{"compound": "YBaS2", "space_group": "R3m", "method": "r2SCAN+rVV10", "electron occupation of the 5p subshell per barium atom": 6.0, "occupied Ba 5p band center relative to the Fermi level [eV]": -14.46, "electron occupation of the 4d subshell per yttrium atom": 2.0, "electron occupation of the 3p subshell per sulfur atom": 5.0, "occupied S 3p band center relative to the Fermi level [eV]": -4.55}
{"compound": "DyTa7O19", "space_group": "P-6c2", "method": "r²SCAN", "electron DOS mass mde [mₑ]": 8.0, "conduction band effective density of states Nc at 300 K [cm⁻³]": 5.6e+20, "energy of the next conduction band above the lowest one [eV]": 0.00, "mh* [mₑ]": 8.7, "hole density-of-states effective mass [mₑ]": 11, "VB effective density of states at 300 K [cm⁻³]": 9e+20}